DFT results

ordered Ge$_{0.25}$Si$_{0.75}$ (Cm, No. 8), +2% uniaxial strain along [001] | GFN1-xTB (tight binding) | energy relative to the unstrained cell: 2.644 meV/atom | uniaxial stress, positive in tension: 1.749 GPa
wurtzite CdSe (P63mc), +3% uniaxial strain along [11-20] | Stillinger-Weber (force field) | energy relative to the unstrained cell: 6.053 meV/atom | uniaxial stress, positive in tension: 2.317 GPa
ordered Ge$_{0.5}$Si$_{0.5}$O$_2$ (Cmmm, No. 65), +2% uniaxial strain along [100], other dimensions held | MACE-MPA-0+D3(BJ) (machine-learned potential) | energy relative to the unstrained cell: 5.625 meV/atom | uniaxial stress, positive in tension: 10.10 GPa
MoS$_4$Ta, 2D slab, +1.5% biaxial strain in its plane | PET-OMat-S (machine-learned potential) | energy relative to the unstrained cell: 6.241 meV/atom | mean in-plane stress, positive in tension: 2.042 N/m
HfO$_8$TiZr$_2$ (P1, No. 1), -0.5% biaxial strain in the (100) plane | SevenNet-l3i5 (machine-learned potential) | energy relative to the unstrained cell: 0.617 meV/atom | mean in-plane stress, positive in tension: -1.705 GPa
ordered Ge$_{0.75}$Si$_{0.25}$ (P3m1, No. 156), -4.5% biaxial strain in the (0001) plane, other dimensions held | SevenNet-0 (machine-learned potential) | energy relative to the unstrained cell: 45.08 meV/atom | mean in-plane stress, positive in tension: -8.120 GPa
O$_6$Si$_2$Sn (C222, No. 21), +2.4% uniaxial strain along [010], other dimensions held | MACE-MPA-0 (machine-learned potential) | energy relative to the unstrained cell: 3.316 meV/atom | uniaxial stress, positive in tension: 2.720 GPa
Co$_9$Ta$_2$W (R3m, No. 160), +1.5% uniaxial strain along [0001] | EAM (force field) | energy relative to the unstrained cell: 2.242 meV/atom | uniaxial stress, positive in tension: 3.904 GPa